Simulation summary

At the TM level, the Sn_In defect in AlInSc2C in #123 (1-in-6 replacement) (remark: doubtful: it includes the strain energy of another functional's geometry) shows a substitutional energy of -0.53 eV.
According to r²SCAN, the Mg_Be defect in Sn2CdBeAs4 in #121 (1-in-5 replacement) has a substitutional energy of -0.39 eV.